DFT results

Formula	Space group	Case	Functional	Theoretical VBM–CBM gap [eV]
monoclinic Cd2ZnS2Te (010) surface	Cm, #8	thickness t = 8.3 Å	HSE06	2.64